DFT results

Compound  Symmetry  System  Functional  Remark  Result  observed
triclinic GaAl5As4Sb2  No. 1  ε_biax = +2% in the (100) plane  DFT-LDA  -  hole mass (harmonic mean over directions) 0.135 m_e  -
cubic ZnBa2TeO6  No. 225  ε_biax = +2% in the (001) plane  BLYP  doubtful  hole mass (harmonic mean over directions) 1.260 m_e  -
Na2H2OS  Pm  -  DFT (PBE)  doubtful  hole mass (harmonic mean over directions) 1.458 m_e  -
rhombohedral Ga5BN6  No. 146  -  mBJ  -  hole mass (harmonic mean over directions) 0.636 m_e  -
rhombohedral Ga2InScO6  No. 146  at 12 GPa  DFT (PBE)  doubtful  hole mass (harmonic mean over directions) 2.857 m_e  -
In4SeS3  P1  +1.5% biaxial strain in the (001) plane, other dimensions held  r2SCAN+D4  -  hole mass (harmonic mean over directions) 0.414 m_e  -
rutile TiO2  No. 136  ε_biax = -1.5% in the (001) plane  DFT (PBE)  -  hole mass (harmonic mean over directions) 2.260 m_e; energy relative to the unstrained cell 5.323 meV/atom; mean in-plane stress, positive in tension -5.342 GPa  unstrained TiO2 (anatase, I41/amd): hole mass = 0.8 m_e
InGa4P3As2  R3m  -  DFT (PBEsol)  -  hole mass (harmonic mean over directions) 0.133 m_e  -